Within PBE, Ni5CuTe2 in I4/mmm is found to have a maximum local magnetic moment of 0.10 Bohr magnetons, a net magnetization of 0.04 T, a Fermi-level spin polarization magnitude of 13 % and an energetic preference for ferromagnetism over the lowest-lying alternative ordering of 0.0 meV per magnetic atom.
BaCu2CdF8 in No. 97 was studied in r2SCAN, where its formation energy equals -2.58 eV atom⁻¹.